DFT results

crystal	case	functional	remark	activation energy relative to the separately adsorbed reactants [eV]
the reaction cyclo[C(CHC)CCHCHCH]* + O* → cyclo[C(CHC)CCCHCH]* + OH* on Ru(0001)	-	r²SCAN+rVV10//rev-vdW-DF2	the same calculation in rev-vdW-DF2 missed its lab check	1.75
reaction Mo(CH2CHCH2)Cp(CO)2* + O* → Mo(cyclo[CCHCHCHCH])(CH2CHCH2)(CO)2* + OH* on Mo(321)	-	rev-vdW-DF2	this method missed its lab check; the barrier may be far too high, as the path may not begin at the reactant's lowest pose	3.15
cyclo[CCCH2CH2CCH(O)CH2CH2]* + O* → cyclo[CCCH2CH2CH(O)CCHCH2]* + OH* on Ir(211)	-	RPBE//rev-vdW-DF2	-	1.75
elementary step acac* + H2O* -> Hacac* + OH* on the Rh(211) surface	Hacac: acetylacetone (enol), acac: acetylacetonate	optB88-vdW//rev-vdW-DF2	the same calculation in rev-vdW-DF2 missed its lab check	0.23